| compound | symmetry | functional | result |
|---|---|---|---|
| Rb2Sc2US6 | #12 | r²SCAN+rVV10 | electrons per atom (filled shells, S 3p) 4.8; band centre from the valence band top (filled shells, S 3p) -2.85 eV |
| Yb2RuB6 | Pbam | DFT-r2SCAN | electrons per atom (filled shells, B 2p) 2.4; band centre from the Fermi level (filled shells, B 2p) -3.90 eV |
| RhPt3Ga | #63 | DFT-r2SCAN | electrons per atom (filled shells, Ga 4p) 2.2; band centre from the Fermi level (filled shells, Ga 4p) -4.79 eV |
| C6H7N2NaO6 | #2 | r²SCAN+rVV10 | electrons per atom (filled shells, H 1s) 0.5; band centre from the valence band top (filled shells, H 1s) -6.43 eV |
| Ti2CoCu | #123 | DFT-r2SCAN | electrons per atom (filled shells, Ti 3d) 3.0; band centre from the Fermi level (filled shells, Ti 3d) -2.02 eV; electrons per atom (filled shells, Co 3d) 7.7; band centre from the Fermi level (filled shells, Co 3d) -2.68 eV; electrons per atom (filled shells, Cu 3d) 9.6; band centre from the Fermi level (filled shells, Cu 3d) -3.66 eV |
| La2MgSi3 | #69 | DFT-r2SCAN | electrons per atom (filled shells, La 5d) 2.4; band centre from the Fermi level (filled shells, La 5d) -2.11 eV; electrons per atom (filled shells, La 4f) 0.1; band centre from the Fermi level (filled shells, La 4f) -1.78 eV; electrons per atom (filled shells, Si 3p) 3.0; band centre from the Fermi level (filled shells, Si 3p) -3.26 eV |
| Tl4PbSe3 | #140 | r²SCAN+rVV10 | electrons per atom (filled shells, Tl 6s) 1.7; band centre from the valence band top (filled shells, Tl 6s) -5.21 eV; electrons per atom (filled shells, Tl 6p) 1.2; electrons per atom (filled shells, Pb 6s) 1.9; band centre from the valence band top (filled shells, Pb 6s) -7.99 eV; electrons per atom (filled shells, Pb 6p) 1.6 |
| Y2CuGaGe2 | #25 | DFT-r2SCAN | electrons per atom (filled shells, Y 4d) 2.1; band centre from the Fermi level (filled shells, Y 4d) -2.37 eV; electrons per atom (filled shells, Cu 3d) 9.7; band centre from the Fermi level (filled shells, Cu 3d) -3.61 eV; electrons per atom (filled shells, Ga 4s) 1.0; band centre from the Fermi level (filled shells, Ga 4s) -7.75 eV |
| YAg(SeO4)2 | R-3 | DFT-r2SCAN | electrons per atom (filled shells, Ag 4d) 10; band centre from the valence band top (filled shells, Ag 4d) -0.61 eV; electrons per atom (filled shells, Y 4d) 1.1; band centre from the valence band top (filled shells, Y 4d) -3.56 eV; electrons per atom (filled shells, Se 4p) 1.4; band centre from the valence band top (filled shells, Se 4p) -5.59 eV |
| C3H12N12O2 | #2 | r²SCAN+rVV10 | electrons per atom (filled shells, C 2p) 2.3; band centre from the valence band top (filled shells, C 2p) -5.80 eV; electrons per atom (filled shells, H 1s) 0.5; band centre from the valence band top (filled shells, H 1s) -6.55 eV; electrons per atom (filled shells, O 2p) 4.5; band centre from the valence band top (filled shells, O 2p) -2.95 eV |
| K3Ge2Nb3O13 | #189 | DFT-r2SCAN | electrons per atom (filled shells, Nb 4d) 2.5; band centre from the valence band top (filled shells, Nb 4d) -3.46 eV; electrons per atom (filled shells, O 2p) 5.0; band centre from the valence band top (filled shells, O 2p) -2.17 eV |
| ZrNiAl-type TbPdAl | - | DFT-r2SCAN | electrons per atom (filled shells, Tb 5d) 2.1; band centre from the Fermi level (filled shells, Tb 5d) -2.36 eV; electrons per atom (filled shells, Pd 4d) 9.2; band centre from the Fermi level (filled shells, Pd 4d) -3.72 eV; electrons per atom (filled shells, Al 3p) 2.3; band centre from the Fermi level (filled shells, Al 3p) -2.59 eV |